Simulation summary

| crystal | symmetry | theory | calculated VBM–CBM gap [eV] |
|---|---|---|---|
| Hf2AgTe4 | Pm, #6 | r2SCAN+rVV10 | 0.00 |
| MoTi2Si | F-43m, #216 | r2SCAN | 0.00 |